Calculated properties

| crystal | system | theory | remark | energy barrier for hopping into an adjacent Cu vacancy [eV] |
|---|---|---|---|---|
| Li on Cu's site in amorphous Cu50Ta50 | mean over sites | r²SCAN | not checked against measurements; a learned potential made the glass; only 1 site gave a value; sites were chosen for an easy hop of the host's atom | 0.62 |